Simulation summary

## aminated monoclinic HfO2(001), with 3.8 bridging NH2 and 3.8 bridging OH per nm², then modified (added HCl: 5.7 per nm²), recoil ejection of NH4 from the surface, kick along the outward normal to the group NH4 as a whole, which has no covalent bonds to the surface and whose N lies 0.54 Å below the highest atom, 1.06 nm² cell at 0 K, one trajectory after a recoil of 1.122 eV, the departing fragment being the kicked atoms with any ligands that hung on them, less any that have broken away
r2SCAN molecular dynamics results
remark: may be off, as the trajectory didn't conserve energy well
magnetic moment within the departing fragment's atomic spheres (at 175.3 fs): 0.00 μB